Computed values

formula	symmetry	system	theory	result
ScPtSi	P6̄2m	-	PBE	enthalpy of formation -1.15 eV atom⁻¹
RuP₃	P1̄	-	HSE06	calculated lowest direct bandgap 2.09 eV
BaPb(CO₃)₂	Pmn2₁	-	r2SCAN	density 5.37 g/cm³; E_hull (compound itself excluded from the hull) 3 meV atom⁻¹; E_coh per atom 5.68 eV atom⁻¹
KAu₃S₂	P3̄m1	-	r2SCAN	net spin moment 0.00 μ_B/atom
NaAlMo₂O₈	P3̄m1	-	r2SCAN	net spin moment 0.00 μ_B/atom
TlAgCu₂F₆	P4/nbm	-	r2SCAN	net spin moment 0.00 μ_B/atom
LaThPSe₃	Pc	-	r²SCAN+rVV10	atomic volume 24.8 Å^3/atom
LiCu2PS4	Pc	-	r2SCAN	atomic volume 17.7 Å^3/atom
Rb₂AgTaS₄	Fddd	-	the Bethe-Salpeter equation (on r²SCAN's bands)	S1 exciton binding energy (BSE) 1.092 eV; E(first non-dark singlet) − E(S1) 0.000 meV; singlet–triplet energy gap ΔEST 240.6 meV
CsCdScTe3	Cmcm	-	r2SCAN	atomic volume 36.3 Å^3/atom
ScFe₄P₁₂	Im3̄	-	r2SCAN	net spin moment 0.00 μ_B/atom
LiMgSbO₄	C2/m	compare: mixture	RPBE	V0 (RPBE) 11.19 Å^3/atom; ΔEf (RPBE) -1.761 eV atom⁻¹
TlGa₂ClF₆	Cm	-	r2SCAN	calculated lowest direct bandgap 4.41 eV
NaMn2HO2	Imm2	-	r2SCAN	enthalpy of formation -1.35 eV atom⁻¹
TiCrP	Pnma	-	r2SCAN	maximum on-site magnetic moment 2.11 Bohr magnetons; magnetic polarization J 0.00 T; abs((N_↑ − N_↓)/(N_↑ + N_↓)) at EF 0.0 %; energetic preference for ferromagnetism over the lowest-lying alternative ordering -117 meV per magnetic atom
Cs2UO4	I4/mmm	-	PET-OMat, harmonic, on a structure that the potential relaxed and DFT didn't	lowest Γ-point optical phonon frequency from a machine-learned potential (negative if imaginary) 61 cm^-1; highest zone-centre mode wavenumber from an ML force field neglecting LO/TO splitting 653 cm^-1; lowest phonon frequency at cell-doubling wavevectors from a machine-learning potential (negative if imaginary) 17 cm^-1; largest imaginary phonon frequency from a machine-learning potential (given as negative, 0 if none) 0 cm^-1; phonon ω_max (MLIP) 727 cm^-1; average vibrational frequency calculated with a machine-learned force field 222 cm^-1
Hg3BeTe2Cl4	P3m1	-	r²SCAN+rVV10	atomic volume 30.1 Å^3/atom
BaNbO₂(OH)₃	P1	-	r²SCAN+rVV10	atomic volume 10.8 Å^3/atom
Mn2Co	Pnma	-	r2SCAN	maximum on-site magnetic moment 3.43 Bohr magnetons; magnetic polarization J 0.00 T; abs((N_↑ − N_↓)/(N_↑ + N_↓)) at EF 0.0 %; energetic preference for ferromagnetism over the lowest-lying alternative ordering -143 meV per magnetic atom
UPtAs	P63/mmc	-	r2SCAN	enthalpy of formation -1.01 eV atom⁻¹
Cs2ZrF6	P-3m1	-	HSE06	enthalpy of formation -3.57 eV atom⁻¹
Na2TlVSe4	I-42m	-	r²SCAN+rVV10	atomic volume 25.7 Å^3/atom
ScInSe2	R-3m	-	HSE06	calculated band gap Eg 0.48 eV
TiP2O6	R-3	gap: G0W0, wavelength: 589, thickness: 500	r²SCAN+rVV10 with independent particles and G0W0's gap, at 589 nm	real part of the refractive index at 589 nm (provided the direct gap exceeds the photon energy) 1.89; birefringence at 589 nm (if below the direct band gap) 0.042